Relaxed structures from a DFT study of a C vacancy near the interface of SiO2 on 4H-SiC(11-20)

They can include metastable forms and reference structures, such as a clean host or a free molecule. Learned potentials proposed many of the starting structures, and made any amorphous part.

A periodic cell (C79H4O57Si106, charge +4), relaxed in r2SCAN:
246
Lattice="10.6618 0 0 0 10.0772 0 0.455 0.5969 26.1351" pbc="T T T"
C 8.086 2.133 0.511
Si 2.805 0.196 0.593
C 2.814 2.104 0.567
Si 6.324 7.623 0.644
C 6.406 9.532 0.587
Si 8.117 0.243 0.7
Si 1.006 2.649 0.734
Si 6.31 2.739 0.737
Si 4.551 5.205 0.692
C 4.533 7.095 0.653
C 10.03 7.233 0.737
C 1.065 9.542 0.726
C 0.916 4.547 0.766
C 6.317 4.61 0.792
Si 9.898 5.358 0.761
Si 1.15 7.653 0.884
Si 8.997 2.737 2.112
Si 0.103 0.182 2.243
Si 5.436 0.17 2.151
C 0.109 2.065 2.246
C 5.447 2.054 2.246
Si 3.676 2.686 2.161
C 3.671 4.571 2.23
C 7.258 7.117 2.214
Si 3.712 7.725 2.235
Si 9.028 7.778 2.231
C 3.657 9.628 2.181
C 9.001 9.669 2.225
C 9.015 4.63 2.257
Si 1.888 5.171 2.27
Si 7.223 5.228 2.283
C 1.973 7.052 2.373
Si 2.799 0.181 3.747
C 2.786 2.071 3.733
C 8.123 2.097 3.713
C 6.343 9.623 3.709
Si 8.115 0.208 3.76
Si 1.001 2.69 3.778
Si 6.333 2.694 3.766
C 1.006 4.571 3.811
C 6.338 4.581 3.803
Si 4.559 5.21 3.77
Si 9.891 5.22 3.795
C 4.596 7.108 3.773
C 9.903 7.122 3.779
Si 1.024 7.725 3.829
Si 6.366 7.736 3.759
C 1.02 9.617 3.757
Si 0.124 0.179 5.314
Si 5.456 0.175 5.287
C 0.12 2.065 5.32
C 5.457 2.064 5.311
Si 3.675 2.693 5.282
Si 9.004 2.704 5.281
C 3.681 4.58 5.315
C 9.009 4.587 5.329
Si 1.903 5.209 5.333
Si 7.228 5.216 5.327
C 7.24 7.11 5.31
Si 3.692 7.729 5.311
Si 9.012 7.738 5.317
C 3.682 9.617 5.291
C 9.005 9.629 5.294
C 1.913 7.103 5.353
Si 2.795 0.172 6.84
Si 8.12 0.179 6.845
C 2.792 2.065 6.832
C 8.123 2.07 6.837
Si 6.343 2.694 6.847
Si 6.349 7.731 6.847
C 1.014 9.618 6.848
C 6.345 9.619 6.83
Si 1.013 2.694 6.852
C 1.016 4.579 6.871
C 6.348 4.58 6.866
Si 4.57 5.211 6.852
Si 9.9 5.215 6.858
C 4.573 7.104 6.852
C 9.902 7.111 6.857
Si 1.017 7.731 6.87
C 5.457 2.065 8.395
C 10.785 2.068 8.401
Si 3.68 2.69 8.37
Si 9.008 2.697 8.381
C 3.685 4.577 8.396
C 9.015 4.582 8.396
Si 1.91 5.207 8.401
Si 7.237 5.212 8.397
C 1.909 7.102 8.412
C 7.235 7.107 8.392
Si 3.688 7.728 8.389
Si 9.007 7.734 8.387
C 3.679 9.614 8.384
C 9.007 9.622 8.384
Si 5.455 10.25 8.381
Si 10.782 10.256 8.384
C 2.787 2.059 9.909
C 8.117 2.07 9.931
Si 1.014 2.692 9.934
Si 6.341 2.692 9.936
C 1.022 4.58 9.949
C 6.355 4.578 9.943
Si 4.581 5.205 9.929
Si 9.904 5.21 9.925
C 4.572 7.099 9.931
C 9.899 7.108 9.935
Si 1.003 7.739 9.912
Si 6.347 7.732 9.924
C 1.008 9.623 9.932
C 6.338 9.62 9.925
Si 2.791 10.245 9.922
Si 8.11 10.255 9.92
Si 3.675 2.679 11.434
Si 8.996 7.748 11.45
Si 10.759 10.269 11.447
C 5.448 2.069 11.492
C 10.766 2.079 11.5
Si 8.99 2.698 11.47
C 3.695 4.565 11.475
C 9.029 4.585 11.469
Si 1.934 5.194 11.468
Si 7.242 5.208 11.477
C 1.916 7.095 11.488
C 7.235 7.105 11.476
Si 3.699 7.721 11.463
C 3.675 9.601 11.473
C 8.995 9.628 11.466
Si 5.446 10.255 11.466
Si 0.909 7.828 12.823
C 2.742 2.027 12.922
C 8.089 2.063 13.023
Si 1.015 2.678 13.036
Si 6.332 2.695 13.047
C 1.072 4.6 13.04
C 6.372 4.579 13.041
Si 4.595 5.163 13.016
Si 9.926 5.227 12.985
C 4.566 7.044 12.988
C 9.915 7.115 13.032
Si 6.345 7.745 13.004
C 0.994 9.634 13.019
C 6.309 9.631 13
Si 2.776 10.232 12.997
Si 8.083 10.243 13.008
Si 3.581 2.536 14.458
Si 8.987 2.756 14.475
C 9.05 4.644 14.508
Si 7.281 5.313 14.526
C 7.235 7.171 14.535
Si 3.797 7.689 14.54
C 3.722 9.547 14.51
C 8.989 9.586 14.498
Si 10.694 10.239 14.531
C 5.372 2.027 14.589
C 10.739 2.058 14.578
C 3.753 4.463 14.614
Si 2.014 5.013 14.574
Si 8.98 7.74 14.573
Si 5.479 10.211 14.593
H 8.496 9.972 15.4
H 2.872 2.071 15.661
O 1.019 5.351 15.759
O 4.743 7.27 15.825
O 0.643 9.479 15.84
O 0.416 2.559 15.932
O 5.501 2.665 15.893
O 6.434 4.997 15.882
Si 10.023 5.402 15.93
O 9.676 6.994 15.886
O 6.202 9.464 15.855
O 3.176 9.664 15.896
O 8.524 2.382 16.011
Si 6.294 7.822 16.043
Si 5.013 4.248 16.06
Si 1.946 8.591 16.115
Si 9.776 2.859 16.968
O 9.738 4.484 17.228
O 4.33 4.591 17.45
O 1.727 7.64 17.358
O 6.962 7.468 17.462
O 9.805 2.098 18.343
Si 4.556 4.249 19.024
Si 1.766 7.771 19.003
Si 7.183 8.12 18.959
O 8.634 8.852 18.969
O 5.873 9.06 19.143
O 3.348 7.996 19.236
O 4.024 2.768 19.271
O 6.13 4.318 19.341
O 0.655 8.897 19.346
O 3.686 10.394 19.63
O 1.414 6.437 19.839
Si 9.354 2.112 19.907
O 3.75 5.279 19.934
Si 4.432 9.011 19.875
Si 9.855 9.196 20.001
O 7.796 2.454 20.075
Si 3.297 1.723 20.24
O 1.711 2 20.233
O 7.202 7.086 20.186
O 9.71 0.652 20.445
Si 6.903 3.678 20.618
O 10.171 3.204 20.761
Si 2.47 5.679 20.83
Si 0.999 2.966 21.316
O 7.755 4.842 21.327
O 9.74 8.387 21.387
O 4.64 8.631 21.427
O 1.749 4.387 21.451
Si 7.186 6.32 21.612
O 5.84 3.197 21.716
O 3.706 1.784 21.799
O 3.026 6.613 22.035
O 5.671 6.325 22.199
Si 4.429 7.348 22.388
Si 4.999 2.203 22.644
O 1.011 2.268 22.793
O 8.13 6.97 22.762
Si 8.996 8.33 22.805
O 5.873 0.903 22.992
O 7.999 9.558 23.137
Si 7.183 0.648 23.884
O 8.064 2.011 23.93
O 4.419 7.887 23.916
O 4.545 2.922 24.016
O 10.032 3.778 24.038
O 10.143 8.274 23.966
Si 0.846 3.127 24.142
O 2.202 4.027 24.343
O 7.569 4.558 24.421
Si 8.63 3.308 24.705
Si 3.633 3.685 25.08
Si 3.953 8.364 25.359
Si 10.276 8.962 25.397
O 6.482 10.441 25.371
O 4.295 5.115 25.518
Si 7.751 5.806 25.466
O 7.439 7.434 25.458
O 3.854 10.005 25.472
O 9.169 10.134 25.534
O 0.741 2.449 25.626
O 0.961 9.973 25.562
H 5.993 2.864 25.723
O 9.359 5.667 25.663
O 2.454 7.771 25.702
H 1.895 5.537 26.025

A periodic cell (C79H4O57Si106, charge -2), relaxed in r2SCAN:
246
Lattice="10.6618 0 0 0 10.0772 0 0.455 0.5969 26.1351" pbc="T T T"
C 8.099 2.11 0.526
Si 2.808 0.15 0.617
C 2.83 2.077 0.566
C 4.549 7.078 0.644
C 6.414 9.519 0.638
Si 8.116 0.207 0.733
Si 4.572 5.191 0.728
C 10.053 7.214 0.748
Si 6.341 7.622 0.671
Si 1.02 2.622 0.751
Si 6.326 2.722 0.777
C 0.93 4.521 0.77
C 6.335 4.594 0.82
Si 9.918 5.344 0.791
C 1.089 9.506 0.752
Si 1.179 7.66 0.885
Si 9.021 2.716 2.144
Si 5.449 0.137 2.182
Si 0.13 0.156 2.227
C 0.123 2.04 2.242
Si 3.698 2.657 2.185
C 3.686 4.541 2.236
C 7.271 7.097 2.221
Si 3.72 7.702 2.249
Si 9.049 7.758 2.246
C 3.675 9.606 2.189
C 9.017 9.645 2.234
C 5.462 2.025 2.257
C 9.028 4.607 2.267
Si 1.911 5.147 2.287
Si 7.25 5.212 2.316
C 1.986 7.017 2.359
C 2.797 2.04 3.731
C 8.136 2.068 3.718
C 6.36 9.597 3.731
Si 2.804 0.147 3.754
Si 8.132 0.174 3.774
Si 1.015 2.659 3.79
Si 6.354 2.663 3.792
C 1.02 4.541 3.807
C 6.352 4.553 3.811
Si 4.58 5.18 3.788
Si 9.913 5.192 3.813
C 4.615 7.08 3.767
C 9.919 7.094 3.782
Si 1.041 7.699 3.823
Si 6.382 7.713 3.776
C 1.031 9.589 3.756
Si 0.14 0.14 5.315
Si 5.469 0.139 5.302
C 0.133 2.031 5.311
C 5.468 2.033 5.314
Si 3.689 2.656 5.3
Si 9.022 2.666 5.302
C 3.693 4.547 5.311
C 9.023 4.553 5.326
Si 1.917 5.176 5.339
Si 7.247 5.181 5.346
C 1.927 7.072 5.33
C 7.258 7.077 5.309
Si 3.704 7.697 5.319
Si 9.03 7.706 5.33
C 3.693 9.586 5.289
C 9.018 9.598 5.302
C 2.802 2.027 6.828
C 8.132 2.032 6.835
C 4.591 7.067 6.843
C 1.026 9.582 6.839
C 6.358 9.581 6.835
Si 1.023 2.652 6.865
Si 6.355 2.652 6.868
C 1.03 4.54 6.855
C 6.36 4.542 6.863
Si 4.585 5.173 6.864
Si 9.918 5.175 6.87
C 9.92 7.072 6.85
Si 1.038 7.693 6.87
Si 6.365 7.692 6.861
Si 2.805 10.208 6.852
Si 8.135 10.214 6.86
C 5.467 2.021 8.393
C 10.797 2.023 8.389
Si 3.688 2.645 8.389
Si 9.023 2.648 8.399
C 3.7 4.534 8.382
C 9.03 4.537 8.386
Si 1.923 5.171 8.402
Si 7.256 5.168 8.409
C 1.924 7.062 8.373
C 7.257 7.063 8.383
Si 3.698 7.68 8.404
Si 9.035 7.687 8.408
C 3.693 9.57 8.38
C 9.022 9.577 8.386
Si 5.468 10.202 8.399
Si 10.802 10.206 8.4
C 2.799 2.007 9.901
C 8.128 2.014 9.926
C 1.043 4.529 9.914
C 6.371 4.528 9.931
Si 4.593 5.16 9.938
Si 9.934 5.164 9.931
C 4.597 7.051 9.923
C 9.928 7.058 9.924
Si 1.05 7.683 9.947
Si 6.367 7.676 9.941
C 1.022 9.573 9.914
C 6.356 9.568 9.925
Si 2.8 10.187 9.943
Si 8.133 10.196 9.947
Si 1.022 2.644 9.953
Si 6.355 2.641 9.953
Si 3.681 2.627 11.45
C 3.715 4.508 11.449
C 9.046 4.521 11.442
C 1.933 7.063 11.427
C 5.464 2.012 11.484
C 10.779 2.011 11.481
Si 9.023 2.637 11.475
Si 1.936 5.18 11.472
Si 7.28 5.155 11.473
C 7.277 7.051 11.457
Si 3.691 7.649 11.498
Si 9.061 7.675 11.493
C 3.697 9.543 11.469
C 9.013 9.565 11.476
Si 5.456 10.194 11.481
Si 10.801 10.192 11.48
C 2.747 1.954 12.907
C 8.109 1.996 13.025
Si 1.042 2.695 13.025
C 1.091 4.539 12.987
C 6.424 4.515 13.022
Si 4.636 5.11 12.996
Si 9.997 5.168 12.957
C 4.633 6.989 12.996
C 9.944 7.043 13.008
Si 6.362 7.681 12.991
C 1.009 9.562 12.975
C 6.323 9.573 13.012
Si 2.76 10.129 13.011
Si 8.123 10.17 13.045
Si 6.344 2.624 13.059
Si 1.089 7.617 13.195
Si 3.557 2.576 14.414
Si 2.155 5.632 14.44
C 10.753 2.047 14.547
Si 9.018 2.718 14.456
C 3.784 4.441 14.524
C 9.091 4.581 14.487
Si 7.341 5.266 14.508
C 7.294 7.131 14.511
C 3.646 9.34 14.545
C 9.068 9.519 14.54
Si 10.791 10.24 14.54
C 5.329 1.947 14.562
Si 9.071 7.657 14.55
Si 5.4 10.117 14.587
Si 3.797 7.397 14.688
O 1.016 7.904 14.937
H 8.54 9.888 15.426
H 2.866 2.102 15.624
O 1.083 5.332 15.686
O 6.243 9.455 15.845
O 0.446 2.481 15.944
O 5.471 2.621 15.87
Si 5.016 4.232 15.919
O 6.495 4.912 15.864
Si 10.133 5.346 15.875
O 9.561 6.869 15.947
O 2.99 9.605 15.863
O 8.547 2.342 16.013
O 4.907 7.217 15.952
Si 6.407 7.815 16.006
Si 1.444 9.045 15.99
Si 9.821 2.824 16.921
O 9.825 4.433 17.213
O 4.361 4.587 17.354
O 1.278 8.293 17.428
O 7.117 7.552 17.463
O 9.813 2.067 18.341
Si 4.505 4.427 18.925
Si 7.232 8.215 18.925
Si 1.631 8.128 18.972
O 8.646 9.025 19.045
O 5.874 9.098 19.113
O 3.243 8.232 19.151
O 3.997 2.984 19.379
O 6.044 4.544 19.395
O 3.807 0.512 19.607
O 3.641 5.523 19.715
O 1.316 6.716 19.748
O 0.669 9.237 19.676
Si 4.415 9.13 19.794
Si 9.303 2.241 19.857
O 7.751 2.645 19.94
Si 9.794 9.402 20.141
O 1.707 2.097 20.221
O 7.257 7.201 20.186
Si 3.302 1.86 20.254
O 9.534 0.841 20.608
Si 6.845 3.803 20.581
O 10.147 3.351 20.675
Si 2.388 5.89 20.652
Si 0.974 3.126 21.233
O 1.705 4.565 21.273
O 7.715 4.926 21.334
O 4.586 8.733 21.361
O 9.646 8.511 21.468
Si 7.157 6.412 21.583
O 5.854 3.219 21.699
O 3.685 1.862 21.827
O 2.973 6.735 21.92
O 5.614 6.42 22.102
Si 4.376 7.447 22.318
Si 5.002 2.257 22.651
O 1.011 2.444 22.713
O 8.071 7.006 22.78
Si 8.927 8.367 22.886
O 5.858 0.953 23.016
O 7.911 9.567 23.213
O 8.063 2.03 23.938
O 4.377 7.921 23.865
Si 7.143 0.69 23.958
O 4.569 2.987 24.014
O 10.096 8.266 24.003
Si 0.86 3.181 24.139
O 10.026 3.788 24.061
O 2.233 4.058 24.33
O 7.584 4.561 24.444
Si 8.635 3.303 24.761
Si 3.644 3.69 25.117
Si 3.958 8.345 25.36
Si 10.295 8.974 25.432
O 6.451 10.508 25.422
O 4.313 5.118 25.536
Si 7.763 5.793 25.514
O 7.446 7.417 25.471
O 0.966 9.943 25.524
O 3.865 9.984 25.468
O 9.149 10.116 25.544
O 0.783 2.453 25.591
H 6.01 2.897 25.743
O 9.373 5.653 25.686
O 2.471 7.734 25.69
H 1.908 5.524 26.038

A periodic cell (C79H4O57Si106, charge +2), relaxed in r2SCAN:
246
Lattice="10.6618 0 0 0 10.0772 0 0.455 0.5969 26.1351" pbc="T T T"
C 8.11 2.11 0.515
Si 2.821 0.163 0.616
C 2.845 2.081 0.569
C 6.431 9.518 0.63
Si 8.131 0.213 0.712
Si 4.584 5.192 0.705
C 4.57 7.081 0.653
C 10.069 7.221 0.731
Si 6.361 7.622 0.656
Si 1.039 2.634 0.762
Si 6.34 2.724 0.76
C 0.949 4.529 0.761
C 6.348 4.596 0.804
Si 9.937 5.351 0.764
C 1.107 9.514 0.752
Si 1.197 7.668 0.867
Si 9.037 2.726 2.119
Si 5.464 0.145 2.164
Si 0.143 0.169 2.213
Si 3.716 2.666 2.17
C 3.701 4.548 2.228
C 7.289 7.103 2.216
Si 3.736 7.71 2.237
Si 9.064 7.767 2.22
C 3.692 9.614 2.192
C 9.032 9.654 2.225
C 5.477 2.033 2.253
C 0.137 2.052 2.255
C 9.043 4.616 2.252
Si 1.928 5.159 2.266
Si 7.265 5.219 2.292
C 2.001 7.027 2.353
Si 2.817 0.16 3.735
Si 8.145 0.188 3.748
C 2.811 2.052 3.73
C 8.152 2.08 3.713
C 6.375 9.607 3.728
Si 1.03 2.673 3.778
Si 6.37 2.675 3.77
C 1.033 4.553 3.8
C 6.367 4.564 3.803
Si 4.596 5.191 3.762
Si 9.927 5.205 3.785
C 4.63 7.091 3.764
C 9.932 7.106 3.774
Si 1.052 7.711 3.797
Si 6.396 7.724 3.753
C 1.045 9.601 3.756
Si 0.151 0.157 5.291
Si 5.483 0.155 5.275
C 0.147 2.046 5.315
C 5.484 2.048 5.311
Si 3.706 2.671 5.273
Si 9.037 2.682 5.274
C 3.706 4.56 5.304
C 9.037 4.568 5.319
Si 1.933 5.191 5.308
Si 7.262 5.196 5.318
C 1.94 7.086 5.322
C 7.27 7.092 5.307
Si 3.716 7.711 5.286
Si 9.039 7.722 5.298
C 3.708 9.6 5.288
C 9.032 9.613 5.297
Si 8.146 0.159 6.827
C 2.818 2.044 6.826
C 8.148 2.051 6.835
Si 1.04 2.669 6.837
Si 6.372 2.672 6.839
C 1.042 4.555 6.847
Si 4.601 5.188 6.828
Si 9.93 5.194 6.837
C 4.601 7.082 6.829
C 9.929 7.091 6.844
Si 1.044 7.711 6.826
Si 6.373 7.712 6.831
C 1.04 9.599 6.843
C 6.371 9.599 6.834
Si 2.818 10.228 6.82
C 6.375 4.56 6.861
Si 3.71 7.699 8.346
C 0.149 2.043 8.391
C 5.487 2.044 8.396
Si 3.708 2.662 8.354
Si 9.039 2.672 8.368
C 3.714 4.551 8.376
C 9.043 4.558 8.382
Si 1.937 5.184 8.358
Si 7.27 5.19 8.38
C 1.929 7.081 8.354
C 7.263 7.085 8.386
Si 9.029 7.713 8.363
C 3.708 9.587 8.378
C 9.032 9.601 8.383
Si 0.145 10.232 8.369
Si 5.486 10.226 8.367
Si 1.018 7.707 9.849
C 2.816 2.023 9.9
C 8.156 2.048 9.937
Si 1.04 2.658 9.915
Si 6.381 2.667 9.924
C 1.047 4.542 9.902
C 6.397 4.554 9.94
Si 4.62 5.169 9.896
Si 9.935 5.188 9.896
C 4.621 7.064 9.88
C 9.902 7.086 9.916
Si 6.382 7.704 9.915
C 1.028 9.596 9.931
C 6.376 9.594 9.928
Si 2.809 10.213 9.896
Si 8.153 10.232 9.912
C 1.934 7.063 11.31
Si 3.716 2.638 11.409
C 3.733 4.51 11.437
Si 1.967 5.167 11.39
Si 3.7 7.656 11.363
Si 5.478 10.226 11.443
C 5.492 2.04 11.489
C 10.81 2.046 11.505
Si 9.04 2.679 11.465
C 9.073 4.57 11.462
Si 7.284 5.188 11.469
C 7.224 7.088 11.526
Si 9.049 7.721 11.461
C 3.712 9.553 11.464
C 9.029 9.607 11.485
Si 10.816 10.229 11.473
C 2.799 1.971 12.919
Si 10.017 5.229 12.94
Si 1.232 7.709 12.874
Si 2.817 10.203 12.942
C 8.133 2.063 13.049
Si 1.072 2.692 13.015
Si 6.369 2.672 13.043
C 1.146 4.58 12.989
C 6.437 4.565 13.047
Si 4.636 5.09 12.98
C 4.357 6.953 12.981
C 10.048 7.113 13
C 6.306 9.606 13.018
Si 8.117 10.237 13.007
Si 6.253 7.713 13.054
C 1.091 9.579 13.071
C 2.904 7.017 13.856
Si 3.61 2.529 14.449
Si 2.252 5.292 14.361
Si 9.056 2.778 14.485
C 9.138 4.7 14.512
Si 7.323 5.312 14.545
Si 9.06 7.767 14.458
O 3.765 9.591 14.457
C 9.06 9.596 14.49
C 5.39 1.988 14.569
C 10.806 2.075 14.578
C 3.832 4.372 14.564
C 7.27 7.183 14.589
Si 5.481 10.221 14.553
Si 10.782 10.25 14.558
Si 3.295 8.024 15.269
H 8.561 9.944 15.404
H 2.935 1.989 15.647
O 1.222 5.482 15.631
Si 10.26 5.412 15.844
O 10.094 7.16 15.786
O 6.157 9.516 15.843
O 0.51 2.613 15.915
O 5.545 2.625 15.882
O 6.439 5.005 15.888
O 8.618 2.464 16.049
Si 5.026 4.208 16.016
O 4.655 7.525 16.025
O 0.651 9.6 15.999
Si 6.287 7.876 16.069
Si 1.08 8.072 16.32
Si 9.902 2.933 16.963
O 9.946 4.578 17.19
O 4.312 4.579 17.396
O 7.032 7.523 17.451
O 1.018 7.398 17.749
O 9.923 2.204 18.36
Si 4.414 4.367 19.005
Si 7.142 8.152 18.974
O 8.53 9 18.998
O 3.093 8.174 19.067
O 5.729 8.937 19.093
Si 1.512 7.874 19.238
O 3.892 2.899 19.335
O 5.962 4.505 19.413
O 0.544 9.135 19.512
O 3.763 10.495 19.621
O 7.768 2.686 19.827
O 3.517 5.45 19.781
Si 4.283 9.006 19.815
Si 9.313 2.267 19.873
Si 9.702 9.365 20.089
O 7.259 7.13 20.194
Si 3.261 1.769 20.28
O 1.657 1.943 20.285
O 1.292 6.684 20.291
O 9.486 0.813 20.503
Si 6.833 3.769 20.57
O 10.154 3.284 20.787
Si 2.416 5.708 20.951
O 7.736 4.87 21.306
O 4.417 8.545 21.346
Si 0.962 2.942 21.357
O 1.763 4.339 21.44
O 9.618 8.507 21.424
Si 7.225 6.356 21.623
O 5.864 3.137 21.663
O 3.689 1.816 21.829
O 3.101 6.441 22.21
O 5.706 6.385 22.17
Si 4.429 7.336 22.43
Si 5.011 2.207 22.658
O 0.983 2.238 22.816
O 8.175 6.951 22.778
Si 8.962 8.356 22.884
O 5.857 0.896 23.008
O 7.914 9.527 23.203
O 8.052 2.013 23.919
O 4.483 7.948 23.91
Si 7.152 0.659 23.951
O 4.593 2.977 24
O 10.042 3.748 24.048
O 10.157 8.297 23.969
Si 0.854 3.098 24.182
O 2.228 3.978 24.328
O 7.597 4.554 24.425
Si 8.638 3.287 24.736
Si 3.657 3.673 25.104
Si 3.991 8.366 25.381
Si 10.323 8.989 25.412
O 6.463 10.494 25.418
O 4.313 5.111 25.522
Si 7.783 5.789 25.492
O 7.467 7.416 25.46
O 0.992 9.957 25.526
O 3.889 10.002 25.477
O 9.166 10.118 25.527
O 0.758 2.434 25.656
H 6.016 2.886 25.737
O 9.393 5.648 25.664
O 2.502 7.746 25.683
H 1.931 5.521 26.025

A periodic cell (C79H4O57Si106, charge +2), relaxed in r2SCAN:
246
Lattice="10.6618 0 0 0 10.0772 0 0.455 0.5969 26.1351" pbc="T T T"
C 8.111 2.108 0.521
Si 2.806 0.15 0.617
C 2.833 2.073 0.576
C 6.423 9.511 0.601
Si 8.122 0.204 0.704
Si 4.576 5.184 0.723
C 4.552 7.071 0.665
C 10.048 7.215 0.744
Si 6.343 7.617 0.657
Si 1.026 2.627 0.754
Si 6.335 2.715 0.763
C 0.935 4.524 0.781
C 6.339 4.586 0.819
Si 9.923 5.346 0.786
C 1.088 9.508 0.759
Si 1.174 7.663 0.893
Si 9.022 2.722 2.131
Si 5.446 0.143 2.152
Si 0.123 0.164 2.221
Si 3.699 2.661 2.177
C 3.683 4.545 2.245
C 7.264 7.1 2.228
Si 9.041 7.764 2.233
C 3.672 9.609 2.201
C 9.01 9.651 2.232
C 0.121 2.048 2.254
C 5.463 2.03 2.258
C 9.026 4.613 2.275
Si 1.909 5.155 2.289
Si 7.248 5.215 2.308
Si 3.715 7.706 2.252
C 1.978 7.025 2.383
Si 2.794 0.158 3.746
C 2.79 2.05 3.739
C 8.13 2.079 3.725
C 6.349 9.607 3.731
Si 8.12 0.186 3.756
Si 1.007 2.671 3.785
Si 6.347 2.673 3.779
C 1.011 4.552 3.826
C 6.344 4.564 3.821
Si 4.572 5.191 3.782
Si 9.904 5.204 3.809
C 4.603 7.091 3.79
C 9.906 7.107 3.797
Si 1.027 7.71 3.828
Si 6.371 7.723 3.767
C 1.02 9.6 3.772
Si 0.121 0.157 5.305
Si 5.453 0.157 5.285
C 0.118 2.048 5.325
C 5.454 2.05 5.322
Si 3.676 2.672 5.283
Si 9.007 2.683 5.289
C 3.678 4.563 5.328
C 9.009 4.57 5.345
Si 1.904 5.192 5.341
Si 7.233 5.199 5.338
C 7.24 7.095 5.33
Si 3.688 7.713 5.316
Si 9.011 7.724 5.323
C 3.677 9.601 5.308
C 9.001 9.615 5.315
C 1.91 7.087 5.369
Si 8.109 0.162 6.846
C 2.78 2.049 6.834
C 8.11 2.055 6.848
Si 2.782 10.232 6.84
Si 1.002 2.673 6.851
Si 6.335 2.676 6.853
C 1.01 4.562 6.888
C 6.341 4.565 6.883
Si 4.567 5.195 6.855
Si 9.897 5.197 6.868
C 4.567 7.089 6.869
C 9.896 7.095 6.88
Si 1.011 7.714 6.879
Si 6.342 7.717 6.854
C 1.004 9.601 6.864
C 6.333 9.605 6.854
C 10.764 2.049 8.403
C 5.436 2.052 8.406
Si 3.661 2.671 8.359
Si 8.99 2.676 8.385
C 3.675 4.56 8.406
C 9.007 4.565 8.416
Si 1.901 5.189 8.412
Si 7.232 5.198 8.403
C 1.9 7.084 8.437
C 7.227 7.093 8.416
Si 3.677 7.711 8.395
Si 9.001 7.718 8.402
C 3.661 9.597 8.409
C 8.988 9.606 8.411
Si 5.437 10.234 8.388
Si 10.765 10.232 8.385
C 2.756 2.041 9.894
C 8.082 2.051 9.94
Si 0.98 2.669 9.927
Si 6.317 2.678 9.936
Si 4.573 5.194 9.922
Si 9.898 5.19 9.939
C 4.564 7.086 9.949
Si 1 7.707 9.945
Si 6.341 7.718 9.941
C 0.981 9.594 9.948
Si 2.758 10.227 9.931
Si 8.083 10.233 9.937
C 1.014 4.559 9.975
C 6.348 4.568 9.961
C 9.892 7.089 9.966
C 6.309 9.605 9.958
Si 3.651 2.657 11.393
Si 10.715 10.227 11.447
C 10.695 2.03 11.472
C 5.413 2.057 11.499
Si 8.941 2.674 11.471
C 3.687 4.537 11.478
C 9.027 4.566 11.493
Si 1.921 5.163 11.507
Si 7.252 5.203 11.481
C 1.914 7.067 11.534
C 7.24 7.102 11.509
Si 3.683 7.711 11.471
Si 9.011 7.723 11.489
C 3.644 9.583 11.518
C 8.944 9.604 11.512
Si 5.413 10.243 11.488
C 2.659 1.989 12.813
Si 4.642 5.178 12.933
C 8.017 2.044 13.049
Si 0.931 2.639 12.967
C 6.384 4.576 13.049
Si 9.951 5.194 13.009
C 4.601 7.067 12.962
Si 0.998 7.77 12.955
Si 6.339 7.757 13.022
C 0.948 9.603 13.002
Si 2.697 10.227 12.999
Si 6.263 2.699 13.055
C 1.075 4.503 13.065
C 9.953 7.087 13.076
C 6.222 9.641 13.079
Si 8.034 10.224 13.066
Si 3.327 2.465 14.399
C 10.675 2.038 14.54
Si 8.936 2.746 14.469
C 9.046 4.627 14.522
Si 7.291 5.308 14.54
Si 10.678 10.239 14.504
C 5.165 2.105 14.565
Si 3.838 6.854 14.592
C 7.221 7.177 14.575
O 2.208 7.509 14.556
Si 9.003 7.697 14.603
C 8.989 9.55 14.556
Si 2.023 4.475 14.717
C 3.817 5.007 14.683
Si 5.306 10.242 14.651
C 3.41 9.92 14.843
H 3.163 0.758 15.46
H 8.509 9.935 15.465
O 1.052 5.205 15.783
Si 2.186 8.769 15.778
O 0.838 9.642 15.784
O 0.356 2.498 15.921
O 5.236 2.711 15.907
O 6.472 4.942 15.902
Si 10.068 5.345 15.937
O 9.729 6.945 15.908
O 4.69 7.412 15.856
O 6.132 9.541 15.878
O 8.461 2.364 16.003
Si 6.282 7.903 16.044
Si 4.984 4.337 16.056
Si 9.719 2.822 16.958
O 9.713 4.441 17.235
O 2.148 7.955 17.153
O 4.365 4.682 17.479
O 6.946 7.566 17.466
O 9.744 2.048 18.324
Si 1.985 7.862 18.804
Si 4.655 4.244 19.021
Si 7.25 8.184 18.968
O 8.741 8.834 18.954
O 4.107 2.758 19.212
O 3.547 8.019 19.209
O 0.773 8.869 19.23
O 6.006 9.206 19.205
O 6.236 4.25 19.302
O 1.624 6.45 19.528
O 3.7 10.414 19.622
Si 9.4 2.078 19.916
Si 4.544 9.087 19.901
O 3.897 5.245 19.994
Si 9.996 9.166 19.964
O 7.212 7.099 20.143
Si 3.359 1.764 20.228
O 1.788 2.104 20.2
O 7.848 2.395 20.174
O 9.859 0.629 20.408
Si 6.963 3.662 20.642
O 10.214 3.221 20.695
Si 2.544 5.754 20.704
Si 1.045 3.065 21.275
O 1.721 4.529 21.337
O 7.786 4.872 21.303
O 9.862 8.382 21.362
O 4.722 8.71 21.451
Si 7.207 6.35 21.588
O 5.868 3.237 21.725
O 3.777 1.805 21.777
O 3.039 6.734 21.899
O 5.688 6.367 22.163
Si 4.451 7.4 22.373
Si 5.057 2.214 22.663
O 1.073 2.373 22.743
O 8.171 7.018 22.694
Si 9.067 8.358 22.779
O 5.949 0.923 22.972
O 8.069 9.595 23.073
Si 7.244 0.645 23.904
O 8.114 2.02 23.926
O 4.402 7.871 23.91
O 4.567 2.914 24.021
O 10.059 3.779 24.036
O 10.176 8.273 23.958
Si 0.884 3.156 24.147
O 2.25 4.04 24.339
O 7.601 4.554 24.431
Si 8.666 3.303 24.741
Si 3.662 3.665 25.114
Si 3.964 8.338 25.382
Si 10.314 8.968 25.403
O 6.502 10.441 25.355
O 4.334 5.091 25.535
Si 7.771 5.784 25.507
O 7.451 7.407 25.464
O 0.976 9.947 25.535
O 3.882 9.978 25.485
O 9.155 10.098 25.521
O 0.78 2.451 25.61
H 6.019 2.861 25.74
O 9.38 5.636 25.688
O 2.476 7.731 25.715
H 1.918 5.523 26.049
